First-principles data

With HSE06 ΔSCF on r²SCAN+rVV10 geometries, we obtain for a surface Ga atom (bonded to 3 N, and to F of the adsorbate; 0.1 Å below the adsorbate-free surface's top heavy atom; Ga-N 1.89 to 1.99 Å, Ga-adsorbate F 1.92 Å) beside intact adsorbed WF6 on clean GaN(101̄0) slab (adsorbate coverage of 1.01 per nm²) (remark: its lab check passed, but had no case like this; partly dissociated, with a bond stretched by over 18%; its calibration, in a metal, may not carry over) a Ga 2p3/2 core ionization energy (relative to the vacuum level of the surface with no adsorbate, calibrated using one experimental peak) of 1122.84 eV.
With rev-vdW-DF2 with spin-orbit coupling, we obtain for a bilayer of PtSSe (S-Pt-Se from the bottom) on PtSe2 in AbC BaC stacking (sites lettered from the bottom, anions in capitals, strained to a common lattice) (remark: not checked against measurements) a VB maximum position w.r.t. the vacuum above the slab (at 0.24 of the Γ→K segment) of -4.953 eV, a layer-projected weight of the valence band maximum (VBM) on layer 1 from the bottom of 60 %, a layer-projected weight of the valence band maximum (VBM) on layer 2 from the bottom of 40 %, an E_C − E_vac (vacuum above, CBM at k = Γ + 0.50(M − Γ)) of -4.496 eV, a layer-projected weight of the conduction band minimum (CBM) on layer 1 from the bottom of 31 % and a layer-projected weight of the conduction band minimum (CBM) on layer 2 from the bottom of 69 %.